{"compound": "Pb2FeTaO6", "space_group": "Fm-3m", "system": "neutral Fe-on-Ta antisite, 40-atom cell", "method": "AM05", "remark": "not the ground state; doubtful: the moment doesn't fit the electron count, so bands are partly filled on this k-mesh", "cell spin magnetic moment [μ_B]": 22.33, "largest single-site spin moment (m_max) [μ_B]": 3.984}
{"compound": "Si3H", "space_group": "P-3m1", "system": "2D form, 1L", "method": "HSE06@PBE", "ionization potential [eV]": 4.96}
{"compound": "Cd6S3TeSe2", "space_group": "P31m", "method": "HSE06", "remark": "doubtful: it includes the strain energy of another functional's geometry", "energy relative to the composition-weighted average of Cd2SSe and Cd2STe in their P3m1 forms [meV atom⁻¹]": -0.480}
{"compound": "W3S5Te", "space_group": "Cm", "system": "2D form, 2-layer slab", "method": "LDA", "remark": "doubtful", "electron affinity [eV]": 3.40}
{"compound": "scandium(III) telluride (Sc2Te3)", "space_group": "R-3m", "system": "2D form, 3-layer slab", "method": "PBE+D3(BJ)", "cleavage energy [J/m2]": 0.46}
{"compound": "BaGa2As2", "space_group": "P21/c", "system": "(010) surface, 5.1 Å film", "method": "PBE0@PBE", "electron affinity [eV]": 2.14}
{"compound": "AlGaN2", "space_group": "P3m1", "system": "neutral nitrogen vacancy (site 4 of 6), 48-atom supercell, referenced to the pure elements", "method": "PET-OMat-S (machine-learned potential)", "formation energy [eV]": 2.74}
{"compound": "Al5GaSb2As4", "space_group": "Pmm2", "method": "HSE06@PBE", "theoretical bandgap energy [eV]": 1.61}
{"compound": "HgY", "space_group": "Pm-3m", "system": "(1 1 0) surface, 10.4 Å thick", "method": "PBEsol", "γ_surf [J/m2]": 1.04}
{"compound": "SnSi4C3Ge2", "space_group": "P3m1", "system": "neutral silicon vacancy (site 3 of 4), 30-atom supercell", "method": "GFN1-xTB (tight binding)", "N(E) within ~0.4 eV of EF [states/eV per atom]": 0.312}
{"compound": "MoWSeTe3", "space_group": "P3m1", "system": "neutral molybdenum vacancy, 24-atom supercell, referenced to the pure elements", "method": "LDA", "remark": "doubtful: it includes the strain energy of another functional's geometry", "formation energy [eV]": 3.66}
{"compound": "HfCo2", "space_group": "Fd-3m", "system": "neutral Co-on-Hf antisite, 24-atom cell", "method": "PBE+rVV10L", "N(E) within ~0.4 eV of EF [states/eV per atom]": 1.309, "spin polarization P close to the Fermi level [%]": -36.34, "cell spin magnetic moment [μ_B]": 11.62, "largest single-site spin moment (m_max) [μ_B]": 1.110}